Within GGA-PBEsol, Zn2CdMgTe4 (space group P-42m) (remark: doubtful) is found to have a static k value of 11.

ZnTl2SiP4 (space group I-42m) was studied in B3LYP+SOC, where its computed direct gap Eg,dir equals 1.158 eV, its VRH shear modulus G equals 39.20 GPa, its Hill-averaged Young's modulus equals 97.29 GPa, its elastic constant C11 equals 99.67 GPa, its elastic constant C12 equals 42.14 GPa and its elastic constant C13 equals 45.48 GPa.

β-AuSe (space group C2/m) was studied in HISS+SOC (remark: doubtful), where its computed direct gap Eg,dir equals 1.835 eV.

Within GGA-PBEsol, TaZrSi (space group I4/mmm) is found to have a bulk modulus of 166 GPa.

Nb2VMoC4 (space group R3m) was studied in r²SCAN, where its electronic DOS in a window of about ±0.2 eV centered on the Fermi energy equals 0.429 states/eV per atom.

Within HISS+SOC, Au3Cu5 (space group Cmmm) (-2.4% biaxial strain in the (001) plane) is found to have an electronic DOS in a window of about ±0.2 eV centered on the Fermi energy of 0.261 states/eV per atom, a strain energy Es of 7.490 meV atom⁻¹ and an avg. in-plane stress (+ = tension) of -3.364 GPa.

Within rVV10, SiBr2Cl (space group C2/m) (at 1 GPa) is found to have a lowest zone-centre optic mode frequency (negative when imaginary) of 28.34 1/cm.

In2GaB2As5 (space group Cm) was studied in r²SCAN+SOC (remark: doubtful: it includes the strain energy of another functional's geometry), where its E_form equals -0.1 eV/atom.

Within HSE12s, Sn2PtBaSi (space group I4mm) is found to have an elastic constant C33 of 136.4 GPa, an elastic constant C44 of 50.60 GPa, a maximum zone-centre phonon frequency ω_max of the modelled cell of 319.9 1/cm, an energy relative to the composition-weighted average of BaPtSn3 and BaPtSi3 in their I4mm forms of 26.04 meV atom⁻¹, a Poisson's ratio (Voigt–Reuss–Hill average) of 0.247 and a longitudinal sound velocity vl (polycrystalline) of 4.127 km s⁻¹.

LaAu2ZnAl2 (space group P-3m1) was studied in TM, where its V/N equals 20 A^3/atom.

Within PET-MAD-S 1.6 (machine-learned potential), Ga3SbNAs3 (space group Amm2) is found to have a VRH shear modulus G of 23.15 GPa, a Hill-averaged Young's modulus of 61.24 GPa, a Poisson's ratio (Voigt–Reuss–Hill average) of 0.323, a longitudinal sound velocity vl (polycrystalline) of 3.959 km s⁻¹, a shear sound speed (polycrystalline) of 2.026 km s⁻¹ and a Debye characteristic temperature from elastic data of 245.1 K.

Within SCAN+rVV10, SbAsP2 (space group Cm) is found to have an electronic DOS in a window of about ±0.4 eV centered on the Fermi energy of 0.133 states/eV per atom.

InScY2N4 (space group P4/mmm) (+3% biaxial strain in the (001) plane) was studied in GGA-PBEsol, where its computed band gap equals 0.0 eV.

Within GGA-PBEsol, PbSnAu2Ag2O4 (space group C2) (+1% biaxial strain in the (001) plane) (remark: doubtful) is found to have a static k value of 16.

Within GGA-PBEsol, KScS2 (space group P-3m1) is found to have an E_form of -1.8 eV/atom.

Within r²SCAN, W3VCN (space group Imm2) (-1.5% biaxial strain in the (010) plane) (remark: without LO-TO splitting) is found to have a highest Γ-point phonon frequency of 778 1/cm.